First-principles data

In the lab, ZnS (R3m) shows a = 3.82, c = 46.8 Å (15R, hexagonal axes). In the lab, ZnS (β, hexagonal 6mm, P63mc) shows a density of 4.1 g/cm³ (single crystal). 15R-ZnS was studied in GGA-PBE, where its mass density equals 4.011 g/cm3, its average nearest-neighbor distance equals 2.357 Å, its unit-cell edge length a equals 3.848 Å, its lattice constant c equals 47.20 Å and its min. NN distance for Zn equals 2.356 Å.
BiGaSeTe2 [R3m, no. 160] was studied in PBE+D3(BJ) (remark: without LO-TO splitting), where its ω_max(Γ) equals 173 cm-1.